Calculated properties

CaS₂Sn₂SrTe₂ in P2/m | DFT-HSE06 | electron effective mass 0.27 electron masses
CoO₃Ta in R3̄ | DFT-PBEsol (remark: doubtful: the gap is so narrow that the bands may be inverted) | electron effective mass 1.49 electron masses
CdF₆Si in R3̄ | DFT-r2SCAN | electron effective mass 0.60 electron masses
CLa₂N₂O₂ in P3̄m1 | DFT-r2SCAN (remark: doubtful) | electron effective mass 1.40 electron masses
LaGe2TaO8 in I-4m2 | SCAN | electron effective mass 0.43 electron masses
SrLaBiS in R3m | DFT-r2SCAN | electron effective mass 0.30 electron masses
RbKCa2As2 in P4mm | DFT-HSE06 | electron effective mass 0.24 electron masses
F₆Li₈S in R3̄ | AK13 | electron effective mass 1.33 electron masses
Ca2ScAuO6 in Fm-3m | DFT-r2SCAN (remark: doubtful) | electron effective mass 0.51 electron masses
BaS₂Se₂Y₂ in Cccm | DFT-r2SCAN | electron effective mass 0.66 electron masses
AsLi₆Sb in P6̄m2 | r²SCAN+SOC | electron effective mass 0.30 electron masses
BaCaO₈Y₄ in F4̄3m | DFT-r2SCAN | electron effective mass 0.47 electron masses
Cd₃Hg₂MgSe₆ in P3m1 | r²SCAN+D3(BJ)-ATM+SOC | electron effective mass 0.06 electron masses
PRhZr in F4̄3m | BLYP (remark: doubtful) | electron effective mass 0.42 electron masses
BeHg2Zn2S5 in R3m | AM05 | electron effective mass 0.12 electron masses
F₆HfMn in R3̄ | AM05 (remark: doubtful) | electron effective mass 2.33 electron masses
YInOSe2 in P4/nmm | DFT-PBEsol | electron effective mass 0.16 electron masses
Cl₄F₂GeRb₂ in I4/mmm | DFT-PBEsol | electron effective mass 0.68 electron masses
LuGaB2O6 in R-3 | mBJ | electron effective mass 0.60 electron masses
BaCaO₆ScTa in F4̄3m | DFT-PBEsol | electron effective mass 0.55 electron masses
Ga₂GeSe in I4̄2d | HISS | electron effective mass 0.08 electron masses
Ag₃HfLiSe₄ in P4̄3m | DFT-r2SCAN | electron effective mass 0.28 electron masses
AuCa₂IO₂ in R3̄m | v2-sregTM | electron effective mass 0.58 electron masses
Ag₂AsCu₄PS₈ in Pm | DFT (LDA) | electron effective mass 0.15 electron masses
As₂Ga₄InP₃ in R3m | MGGAC | electron effective mass 0.23 electron masses
Zn4SSe2Te in P-4m2 | DFT-r2SCAN | electron effective mass 0.13 electron masses
H₂SSr₂ in P3̄m1 | DFT-PBEsol | electron effective mass 0.58 electron masses
AlAs₄In₄P in R3m | AK13 | electron effective mass 0.09 electron masses
GaGeO₃ in P3̄1m | DFT-PBEsol | electron effective mass 0.27 electron masses
AsMg₂PS₆ in R3 | HSE06+D3(BJ) | electron effective mass 0.60 electron masses
Cs2NaTaTe3Se in Cm | DFT-r2SCAN | electron effective mass 0.78 electron masses
AlF₆KTl₂ in Fm3̄m | DFT-PBEsol | electron effective mass 0.49 electron masses